First-principles data

La2C2Se (C2/c, No. 15); r2SCAN; T_lum (film thickness 10 nm) 64 %; width of the hyperbolic frequency range 0.93 eV; average interband dielectric loss factor ε″ over the 800–2500 nm band 16
Ni5Ge (C2/m, No. 12); r2SCAN; minimum Ni–Ni interatomic distance 2.45 angstrom; minimum Ni–Ge interatomic distance 2.46 angstrom
Rh3BaGe2 (Imma, No. 74); r2SCAN; imaginary dielectric function ε_2 (interband only) at 0.5 eV 41; imaginary dielectric function ε_2 (interband only) at 0.75 eV 15; imaginary dielectric function ε_2 (interband only) at 1 eV 17; imaginary dielectric function ε_2 (interband only) at 1.25 eV 21; imaginary dielectric function ε_2 (interband only) at 1.5 eV 19; imaginary dielectric function ε_2 (interband only) at 2 eV 19
GaNi2Zr2 (Immm, No. 71); r2SCAN; unscreened plasma energy of the conduction electrons 3.87 eV; minimum unscreened plasma energy over polarizations 3.18 eV; lowest plasmon energy ħω_pl 15.84 eV; −Re(ε)/Im(ε) at a wavelength of 633 nm 0.22; solar-weighted absorptance of an optically thick sample 39 %; T_lum (film thickness 10 nm) 27 %